Within r²SCAN, rhombohedral Be₂CO₄ [R3̄] is found to have a magnetization M of 0.00 μB per atom.

SrSnSiO5 [C2/c] was studied in HSE, where its static dielectric constant equals 12.0.

Within r²SCAN, sulvanite-type Cu₃Te₄V is found to have a calculated smallest direct gap of 1.01 eV.

Within r²SCAN, In3RhO6 [Ia-3] is found to have a heat of formation of -1.60 eV atom⁻¹.

orthorhombic Ge₂MgSm₂ [Cmmm] was studied in r²SCAN, where its heat of formation equals -0.83 eV atom⁻¹.

Within r²SCAN, the orthorhombic Al₃Ge₂Ru (010) surface [Pbcn] is found to have a specific surface energy of 1.41 J/m2.

WMnIr2 [Pmma] was studied in r²SCAN, where its ρ_calc equals 18.03 g/cm^3, its formation energy with respect to competing phases equals 50 meV atom⁻¹, its atomisation energy per atom equals 6.70 eV atom⁻¹ and its D(EF) equals 0.70 per eV per atom.

Within r²SCAN, a neutral V(O) center in rhombohedral Al₇KMgNb₈O₄₈Sr₁₅ [R3m] is found to have a vacancy-induced change in total magnetic moment of 0.00 Bohr magnetons.